{"compound": "interstitial Mg in organosilicate glass (SiCOH), CH3/Si = 1/3", "system": "charge +1, Fermi level at mid-gap, mean over cells' lowest sites", "method": "r2SCAN", "remark": "not checked against measurements; the glass is a bond-switching model", "E_sol (ref. bulk Mg) [eV]": 0.86, "E_sol (ref. free Mg atom) [eV]": -0.85}
{"compound": "gaseous Ti(NCO)4", "system": "name: tetrakis(isocyanato)titanium", "method": "ωB97M-V//ωB97X-D3(BJ)", "N 2p character of the orbital vacated on vertical ionization [%]": 63, "O 2p character of the orbital vacated on vertical ionization [%]": 32, "root-mean-square radius of the orbital emptied on vertical ionisation [Å]": 2.9}
{"compound": "alpha-quartz SiO2", "space_group": "P3221", "system": "As on Si's site next to interstitial H, charge +1, spin 1/2, about C1 symmetry", "method": "r2SCAN on HSE06 geometries", "remark": "this charge is never the stable one", "sum of As atomic spin populations [electrons]": 0.39, "sum of H atomic spin populations [electrons]": 0.01, "sum of O atomic spin populations [electrons]": 0.59, "sum of Si atomic spin populations [electrons]": 0.01}
{"compound": "self-localized holes in the peroxide configuration (q = +2) in an amorphous In-Zn-O network with 5 In to every 1 Zn", "system": "on atoms within a few Å of an O site at the top of the valence band, originally bonded to Zn at 1.87 Å, Zn at 1.88 Å, In at 2.07 Å", "method": "DD-PBE0", "remark": "a learned potential made the glass; not checked against measurements, and a related check on crystals missed; one site in one model", "(2+/0) transition level below the conduction band [eV]": 1.39, "(2+/0) transition level above the valence band [eV]": 1.15}
{"compound": "pseudomorphic Hf on monolayer MoS2", "system": "1 monolayer", "method": "r2SCAN+rVV10", "Φ [eV]": 4.38, "minimum first-layer–substrate S distance [Å]": 2.49, "net atomic charge from Bader analysis, per first-layer atom [e]": 0.77, "absolute Hirshfeld spin moment per atom of the top layer [μB]": 0.67, "top-layer d-band centroid relative to the Fermi energy [eV]": 1.48}
{"compound": "elementary step *SiCl3N(C(CH3)(NCH3))(CH3) → *SiCl2N(C(CH3)(NCH3))(CH3) + *Cl over CoSi2(111) (Si-terminated)", "method": "harmonic transition-state theory on RPBE//rev-vdW-DF2", "remark": "a lower, chelated state may have been missed; the saddle is mainly another motion than the bond's breaking; the reactant is unbound in this method, so this means little", "log10 k_fwd (s⁻¹) at 200 °C": 6.0, "log10 k_fwd (s⁻¹) at 300 °C": 7.3, "log10 k_fwd (s⁻¹) at 400 °C": 8.2}
{"compound": "pair of neutral C and Ir atoms in vacuum", "system": "lowest electronic state found, head-on collision, by centre-of-mass energy", "method": "scalar-relativistic Hartree-Fock", "remark": "not checked against measurements; lacks spin-orbit coupling, which matters here", "closest-approach distance at 1 eV [Å]": 1.343, "closest-approach distance at 3 eV [Å]": 1.304, "closest-approach distance at 10 eV [Å]": 1.190, "closest-approach distance at 30 eV [Å]": 1.038, "closest-approach distance at 100 eV [Å]": 0.839}
{"compound": "the reaction Ti(N(CH3)2)3(Cp)* → Ti(cyclo[CCHCHCHCH])(N(CH3)2)3* + H* on Si-terminated TiSi(210) (axes b < c < a)", "method": "r2SCAN+rVV10//rev-vdW-DF2", "remark": "the same calculation in rev-vdW-DF2 missed its lab check; the barrier may be too low, as DFT didn't follow the whole path", "activation barrier relative to the adsorbed reactant [eV]": 0.65, "transition-state energy referenced to the vapor-phase reactant [eV]": -0.62}
{"compound": "P at the Σ3(112)[1-10] symmetric tilt GB in fcc Cu", "system": "substituting for Cu, 6.39 solute atoms per nm²", "method": "r2SCAN + Landauer transport", "remark": "this method missed its lab check on pure metals' clean boundaries; may not be converged", "solute-induced increase in specific grain boundary resistance [fΩ m²]": 0.522, "specific resistance [fΩ m²]": 0.627, "⟨R⟩, average electron reflection probability [%]": 41.4, "area-normalized Landauer conductance [×10¹⁵ S/m²]": 0.6604}
{"compound": "reactant complex (RC) for CH3C(O)OH + Si(O)(OSiH3)3 → CH2C(O)OH + Si(OH)(OSiH3)3 in the gas phase", "system": "doublet; second reactant: a molecular model of a non-bridging oxygen, which is an Si-O radical; surface modeled: silica", "method": "ωB97X-D3(BJ)", "relative entropy at 298 K and 1 bar (vs. separated reactants) [J/(mol K)]": -203.6, "length of the additional O–O bond between the two reactants [Å]": 2.39, "O–O Mayer bond order (additional bond between the reactants)": 0.12, "Hirshfeld fragment charge (first reactant) [e]": 0.15, "fragment spin population of reactant 1": 0.12}
{"compound": "nitrided SiO2 on the (0001) and (000-1) faces of 4H-SiC", "system": "Si atom (bonded to 2 O at 1.65 to 1.67 Å, 1 N at 1.77 Å and 1 Si at 2.32 Å; 1.5 Å from the defect's centre; 2.4 Å into the amorphous SiO2 from the interface at the Si face (0001) of 4H-SiC) at an O vacancy (charge 0; 3.0 Å into the amorphous SiO2 from the interface at the Si face (0001) of 4H-SiC) in a stack", "method": "PBEsol ΔSCF on HSE06 geometries", "remark": "atoms' shifts narrowly missed their lab check; one small model of the interface; the frozen core made Si's shifts 12% too large in test molecules", "ΔBE (Si 2p, same atom, with defect minus without) [eV]": -0.89, "contribution of initial-state effects to the silicon 2p XPS shift compared with the same atom without the defect [eV]": -0.53, "Si 2p ΔBE, final-state part (with defect minus without, same atom) [eV]": -0.36}
{"compound": "Si(100)-(2×1), with one Cl on each dimer atom", "system": "recoil ejection of Cl from the surface, kick 50° from the outward normal at a random open azimuth to the Cl atom, which has 1 Cl-Si bond to the surface and is outermost, 1.18 nm² cell at 0 K, one trajectory after a recoil of 5.899 eV", "method": "r2SCAN molecular dynamics", "max. Cl restoring force [eV/Å]": 2.47, "chlorine height increase Δh at peak force [Å]": 0.38, "polar ejection angle θ as the Cl clears the surface [deg]": 50, "lateral translational energy of Cl upon detachment from the surface [eV]": 0.60, "kinetic energy Ek of the slab as the chlorine atom comes free of the surface [eV]": 0.51, "maximum substrate atom displacement at the moment of Cl escape [Å]": 0.53}
{"compound": "fluorinated β-Ga2O3(010), with 11.6 F per nm²", "system": "ligand transfer F* + AlCl3 → Cl* + AlFCl2, which hands Cl to a top Ga atom (originally bonded to 3 F and 2 O), 1.37 nm² cell", "method": "transition-state theory on r2SCAN+rVV10", "remark": "this method missed its lab check on barriers; a higher saddle may lie on the way; the products lie above the transition state; the surface is metastable, as it has a lower form", "log10 k (k in s⁻¹) at 150 °C, starting from the adsorbed state": 4.3, "log10 k (k in s⁻¹) at 250 °C, starting from the adsorbed state": 5.9, "log10 k (k in s⁻¹) at 350 °C, starting from the adsorbed state": 7.0}
{"compound": "a-In–Ga–Zn–O with cation ratio In:Ga:Zn = 1:3:2", "system": "Ga atom (bonded to 4 O at 1.80 to 1.93 Å), defect-free, quenched sample 2", "method": "r2SCAN", "remark": "such values missed their lab check; a learned potential made the glass", "⁷¹Ga QCC (C_Q) [MHz]": 27.3, "quadrupolar asymmetry parameter ηQ": 0.62}
{"compound": "hydroxylated m-ZrO2(-111) with 4.5 bridging OH/nm²", "system": "tricarbonyl(trimethylenemethane)ruthenium adsorbed on a full inhibitor layer of acetic acid (bound by AcOH + OH* → C2H3O2* + H2O; 4.5 per nm²), less one molecule per cell,, 1.33 nm² cell", "method": "HSE06-D3(BJ)//r2SCAN+rVV10", "remark": "not checked against measurements", "adsorption energy of the intact molecule, negative when bound [eV]": -1.00}
{"compound": "pair of neutral N and Zn atoms in vacuum", "system": "lowest electronic state found, relative to the separate atoms", "method": "scalar-relativistic MP2", "remark": "not checked against measurements", "pair potential V(r) at r = 0.125 Å [eV]": 10068.6, "pair potential V(r) at r = 0.15 Å [eV]": 7262.3, "pair potential V(r) at r = 0.2 Å [eV]": 4111.6, "pair potential V(r) at r = 0.25 Å [eV]": 2553.4, "pair potential V(r) at r = 0.3 Å [eV]": 1708.8, "pair potential V(r) at r = 0.35 Å [eV]": 1199.6}
{"compound": "perovskite-phase SrHfO3 with Hf and O vacancies (1 and 2, respectively, per 8 formula units)", "system": "lowest arrangement found, stress-free, space group P1, pseudocubic axes a ≤ b ≤ c", "method": "PBEsol on r2SCAN+rVV10 geometries", "remark": "not checked against measurements", "average a-axis dynamical effective charge of oxygen [e]": -2.53, "average O Born charge Z* parallel to b [e]": -2.52, "⟨Z*cc⟩ of O [e]": -2.58}
{"compound": "polar orthorhombic (Pca21) ZrO2 with Ba on 3.12% of the cation sites and compensating vacancies on 1.56% of the O sites", "system": "stress-free, one quasi-random Zr31BaO63 cell, lowest unconstrained path found for polarization reversal in 32 formula units", "method": "HSE06 on r2SCAN+rVV10 geometries", "remark": "not checked against measurements", "switching barrier Eb [meV per formula unit]": 41.3}
{"compound": "gas-phase electron-impact dissociative ionization TaF4(NCO) + e⁻ → NCO⁺ + TaF4 + 2e⁻", "method": "PBE0-D3(BJ)//ωB97X-D3(BJ)", "remark": "not checked against measurements", "thermodynamic threshold (T = 0 K) [eV]": 16.32}
{"compound": "amorphous form of InGaZnO4", "system": "O atom (bonded to 3 Ga; 3.28 Å from the defect) at interstitial H (charge -1; as a hydroxyl; nearest metals In at 2.6 Å, Zn at 2.6 Å, Ga at 2.7 Å, Ga at 2.8 Å and In at 3.0 Å)", "method": "r2SCAN", "remark": "not checked against measurements; a learned potential made the glass; metals trap two of the electrons, and in HSE06 such forms are almost never as stable as charge +1; includes a lasting rearrangement of the glass; without the cell's charged background, about 0.2 eV higher per unit of positive charge; with the core hole its sign may differ", "ΔEB(O 1s, initial state) with respect to the pristine-film O average [eV]": 0.24, "defect-induced initial-state shift in the O 1s binding energy of the same atom [eV]": -0.06}
{"compound": "a Ge vacancy near the interface of pseudomorphic Si0.75Ge0.25 on Si(001)", "system": "7.6 Å into the Si0.75Ge0.25 from interface 1, at a site bonded to 2 Ge + 2 Si", "method": "r2SCAN", "remark": "one site in one model; a nearby site is lower; a lower state of another sort isn't counted; the same calculation in HSE06 missed its lab check", "ε(-1/-2) − E_VBM, Si0.75Ge0.25 [eV]": 0.34}
{"compound": "reaction HMe-amd* → Me-amd* + H* on Al/Sc-terminated Al3Sc(111)", "system": "HMe-amd: N,N'-dimethylacetamidine, Me-amd: N,N'-dimethylacetamidinate", "method": "harmonic transition-state theory on RPBE//rev-vdW-DF2", "log10 k_fwd (s⁻¹) at 200 °C": 10.8, "log10 k_fwd (s⁻¹) at 300 °C": 11.5, "log10 k_fwd (s⁻¹) at 400 °C": 11.9, "log10 of the backward rate constant in site⁻¹ s⁻¹ at 300 °C and unit coverages": 6.5, "common logarithm of the reaction probability per molecule striking the surface from the gas at 300 °C": -6.5}
{"compound": "the gas-phase dissociation WHCl3 → WHCl2 + Cl", "method": "PBE0-D3(BJ)//ωB97X-D3(BJ)", "remark": "not checked against measurements", "bond dissociation energy D_0 [eV]": 4.28}
{"compound": "an isolated pair of neutral H and Cd atoms", "system": "lowest electronic state found, spin-unrestricted", "method": "scalar-relativistic r2SCAN", "number of unpaired electrons (nα − nβ) at r = 1.2 Å": 1, "number of unpaired electrons (nα − nβ) at r = 1.3 Å": 1, "number of unpaired electrons (nα − nβ) at r = 1.4 Å": 1, "number of unpaired electrons (nα − nβ) at r = 1.5 Å": 1}
{"compound": "the aqueous reaction HF + Si(GeH3)3(SiH2OH) → SiH2F(OH) + SiH(GeH3)3", "system": "undissociated molecules at 1 mol/L in pure water, no explicit solvent", "method": "r2SCAN-D4/SMD//B3LYP-D4", "remark": "checked against only a few measurements; the continuum hydrates HF too weakly", "G(products) − G(reactants) at 25 °C [kJ mol⁻¹]": -131.1}
{"compound": "Ir_2 on 2D hexagonal BN (monolayer)", "system": "unreacted with the surface", "method": "rev-vdW-DF2", "remark": "the same calculation in r2SCAN+rVV10 missed its lab check", "energy of the heaped or upright form less the flat-lying form [eV]": -0.48}
{"compound": "H-covered Si(001)-2×1, with one C atom just under the site", "system": "reaction SiH4(g) + H* → SiH3* + H2(g) (exchange with a surface group; the molecule's Si atom gives one of its own H atoms to the leaving group, and takes the surface's) at a surface Si atom, 2.36 nm² cell", "method": "HSE06-D3(BJ)//r2SCAN+rVV10", "remark": "not checked against measurements", "transition-state energy relative to the adsorbed state [eV]": 2.40, "ΔETS with reactants at infinite separation as reference [eV]": 2.09, "reverse activation barrier measured from the adsorbed final state [eV]": 2.39, "Ea,overall incl. desorption (largest energy increase from any state to a later one) [eV]": 2.40}
{"compound": "post-reactive complex for SiHCl3 + Al(C2H5)3 → SiHCl2CH2CH3 + Al(C2H5)2Cl (ligand exchange, gas phase)", "system": "singlet", "method": "ωB97X-D3(BJ)", "scissile Si–Cl bond distance [Å]": 3.38, "Si-Cl Mayer bond order (bond broken by the reaction)": 0.06, "scissile Al–C bond distance [Å]": 4.33, "Al-C Mayer bond order (bond broken by the reaction)": 0.00, "Si–C separation for the bond created by the reaction [Å]": 1.85, "Si-C Mayer bond order (bond formed by the reaction)": 1.12}
{"compound": "CH adsorbed on Ir(111) precovered with 7.8 CH per nm²", "system": "1.03 nm² cell", "method": "rev-vdW-DF2", "remark": "this method missed its lab check on clean surfaces", "formation energy relative to CH4(g) and H2(g) [eV]": 1.04, "change in adsorbate binding energy from the clean surface (positive = weakened, negative = strengthened) [eV]": 0.64}
{"compound": "bare Co(0001)", "system": "ordered monolayer of the alcohol C4H10O (R-OH → RO* + ½ H2, R = butyl)", "method": "r2SCAN+rVV10 on rev-vdW-DF2 geometries", "remark": "this kind of calculation missed its lab check", "packing density with the lowest energy per molecule among 3.81, 4.76 and 5.44 [molecules/nm²]": 3.81}
{"compound": "amorphous ternary oxide containing indium and gallium in a mole ratio of 1 to 1", "system": "O atom (neighbours Ga at 1.84 Å (which has 4 O), Ga at 1.87 Å (4 O), In at 2.16 Å (5 O); 2.34 Å from the defect) at interstitial H (charge 0; as H on metal; nearest metals Ga at 1.9 Å, Ga at 2.5 Å, In at 2.7 Å, Ga at 2.7 Å and In at 2.7 Å)", "method": "r2SCAN", "remark": "a learned potential made the glass; this form is never the stable one in HSE06", "spin-up minus spin-down s-electron count in the atomic PAW sphere [electrons]": 0.004, "p contribution to the atom's net spin in its projector augmented-wave (PAW) sphere [electrons]": 0.055}
{"compound": "first transition state for hydrolysis of the In-P bond of the InP cluster model In(OH)2(H2O)-PH2 in aqueous solution", "system": "3 further explicit waters, in pure water, hydrolysis; at this point: H transfer", "method": "B3LYP-D4/C-PCM", "d(In–P) for the bond to the leaving group [Å]": 2.541, "magnitude of the imaginary vibrational frequency [1/cm]": 1125}